[r²SCAN+rVV10, against HSE06's band edges] AgCuAl2S4 in I-4, P substituting for S: depth of the impurity acceptor level above the top of the valence band = 1.36 eV, trap depth of the deepest defect level, relative to the nearest band edge = 1.36 eV
[r²SCANh] Li5GeS2 in P-3m1: calculated direct band gap = 1.78 eV, calculated band gap including spin-orbit coupling = 1.55 eV, crystal density = 2.23 g/cc, ΔE vs. competing phases = 23 meV/atom
[r²SCAN] RbCa2La2BiFe2TiO12 in P-1: calculated direct band gap = 1.47 eV
[r²SCAN+rVV10] TlTaF8 in C2/m, (001)-oriented surface: depth of the valence band maximum below the vacuum level in semilocal DFT = 10.54 eV, CBM depth below vacuum (semi-local functional) = 7.39 eV
[r²SCAN] Mg2Hf5O12 in P1: net magnetization = 0.0 Bohr magnetons per atom
[optB86b-vdW] TeF6 in R-3: formation energy = -2.1 eV/atom
[r²SCAN] ZnAl2GeAs4 in Cmc2_1: average volume per atom = 23 Å³/atom
[the study of a defect in DD-RSH-CAM (with r²SCAN's lattice and size correction)] Li3Cd2NbO6 in Fddd, interstitial H: E_C − E_D of interstitial hydrogen (DD-RSH-CAM) = 1.39 eV, defect acceptor level above the VBM (DD-RSH-CAM) = 4.27 eV, depth of the deepest CTL from the closest band edge (DD-RSH-CAM functional) = 1.39 eV, E_f(H_i⁺) at the VBM (DD-RSH-CAM, relative to H2 gas) = -2.81 eV